compound; symmetry; measured; theory; compressional wave speed in the polycrystal [km s⁻¹]; polycrystalline transverse sound velocity [km s⁻¹]; elastic Debye temperature [K]
rutile MgF2; -; longitudinal speed of sound 7.41 km/s (rutile, polycrystal, 298 K, ultrasonic pulse), transverse speed of sound 4.14 km/s (rutile, polycrystal), Debye temperature 535 K (tetragonal, single crystal); r2SCAN, from the elastic constants; 7.49; 4.16; 614
Fe2TiSi; Fm-3m; -; r2SCAN, from the elastic constants; 8.32; 4.97; 731
LiBeN; P4/nmm; -; r2SCAN, from the elastic constants; 10.43; 6.21; 1035
Mg3Ti2O5; R-3m; -; r2SCAN, from the elastic constants; 9.71; 6.06; 944